Computed values

[rev-vdW-DF2//r²SCAN+rVV10] Ru(0001) (clean surface), reaction [C5H5N]* + Ru(PhEt)(Et-chd) → [C5H5N]Ru(PhEt)* + Et-chd (Ru(PhEt)(Et-chd) = (1-ethyl-1,4-cyclohexadiene)(ethylbenzene)ruthenium) at a full inhibitor layer of pyridine (bound by pyridine → pyridine*; 2.5 per nm²), cell footprint 1.57 nm² (remark: not checked against measurements; from a constrained structure, not a true saddle): ΔETS (vs. separated reactants) = 1.28 eV, transition-state energy relative to the adsorbed state = 2.19 eV
[optB88-vdW//r²SCAN+rVV10] clean TiN(100), reaction MoCl5 → MoCl5* (between the inhibitors) at a full inhibitor layer of methanethiol (bound by MeSH → CH3S* + ½ H2; 6.2 per nm²), less one molecule per cell,, cell footprint 1.78 nm² (remark: not checked against measurements; the top may be a constrained point on the way into the layer): ΔETS (vs. separated reactants) = -1.28 eV
[r²SCAN+rVV10] a-SiO₂ (4.1 OH/nm²), reaction O-H* + Ru(C6H6)(chd) → O-Ru(C6H6)(chd·H)* (Ru(C6H6)(chd) = (benzene)(1,3-cyclohexadiene)ruthenium) at a full inhibitor layer of bis(dimethylamino)dimethylsilane (bound by SiMe2(NMe2)2 + H* → SiC4H12N* + C2H7N; 2.1 per nm²), cell footprint 1.45 nm² (remark: not checked against measurements; one patch of a glass that a learned potential made; the slab has a lower form): ΔETS (vs. separated reactants) = 1.52 eV, transition-state energy relative to the adsorbed state = 2.29 eV, ΔETS, inhibited minus uninhibited surface, each at its best site = 1.85 eV, reaction energy with the products still adsorbed, referenced to the separated reactants = 0.64 eV
[optB88-vdW//r²SCAN+rVV10] W(110) (clean surface), reaction HfCp2Me2 → C12H15Hf* + H* (by C-H scission; HfCp2Me2 = bis(cyclopentadienyl)dimethylhafnium), cell footprint 1.13 nm² (remark: r2SCAN+rVV10 missed its lab check on barriers; a higher saddle may lie on the way; a lower path may exist): ΔETS (vs. separated reactants) = -1.05 eV
[r²SCAN+rVV10] a-HfO₂ (6.7 OH/nm²), reaction MoCl5 → MoCl4* + Cl* at a full inhibitor layer of (dimethylamino)trimethylsilane (bound by SiMe3(NMe2) + H* → SiC3H9* + C2H7N; 2.5 per nm²), cell footprint 1.19 nm² (remark: not checked against measurements; one patch of a glass that a learned potential made): ΔETS (vs. separated reactants) = 0.33 eV, transition-state energy relative to the adsorbed state = 1.06 eV, ΔETS, inhibited minus uninhibited surface, each at its best site = 2.90 eV, reaction energy with the products still adsorbed, referenced to the separated reactants = 0.09 eV
[HSE06-D3(BJ)//r²SCAN+rVV10] a-Si₃N₄ with an areal density of 4.3 per nm² for NH₂ and 4.3 per nm² for NH, reaction N-H* + HfCp(NMe2)3 → N-Hf(C5H5)(NMe2)2* + HNMe2 (HfCp(NMe2)3 = (cyclopentadienyl)tris(dimethylamido)hafnium) at a full inhibitor layer of butylamine (bound by BuNH2 → C4H11N*; 1.7 per nm²), less one molecule per cell,, cell footprint 1.16 nm² (remark: not checked against measurements; its edge-sharing tetrahedra may be unusually reactive; one patch of a glass that a learned potential made; the slab has a lower form): ΔETS (vs. separated reactants) = -0.26 eV, transition-state energy relative to the adsorbed state = 1.00 eV, ΔETS, inhibited minus uninhibited surface, each at its best site = 0.33 eV, reaction energy between isolated reactants and isolated products = -1.06 eV
[r²SCAN+rVV10] Mo(110) (clean surface), reaction MoCp2H2 → C10H11Mo* + H* (by C-H scission; MoCp2H2 = bis(cyclopentadienyl)dihydridomolybdenum) at a full inhibitor layer of butanethiol (bound by BuSH → C4H9S* + ½ H2; 5.9 per nm²), cell footprint 1.54 nm² (remark: not checked against measurements; a structure isn't fully relaxed; from a constrained structure, not a true saddle; the inhibitors move aside, over an unknown barrier): ΔETS (vs. separated reactants) = 4.73 eV, transition-state energy relative to the adsorbed state = 5.13 eV, ΔETS, inhibited minus uninhibited surface, each at its best site = 7.82 eV
[r²SCAN+rVV10] non-crystalline Al₂O₃ with an areal fluorine density of 7.2 atoms nm⁻², reaction F* + MoOCl4 → MoOFCl4* (bound by one of its O in the place of that F), cell footprint 1.11 nm² (remark: this method missed its lab check on barriers; one patch of a glass that a learned potential made; the slab has a lower form): ΔETS (vs. separated reactants) = -0.19 eV